Computed values

alpha-GaN, Si$_{Ga}$-Al$_{Ga}$, charge +1, Cs symmetry, local vibrational mode: the 3rd highest of 9 found about its light atoms, mainly a stretch of N-Si by r2SCAN (remark: further local modes may be missing; may lie within the host's longitudinal optical band) -> mode kinetic energy fraction on N at 1.78 Å from the defect's Si 0.55, fractional contribution of the defect's silicon atom to the kinetic energy of the mode 0.19, mode kinetic energy fraction on N at 1.88 Å from the defect's Al 0.02